According to DFT (r2SCAN), TlBe2(BO3)F2 [R32, #155] has a K0 of 60 GPa.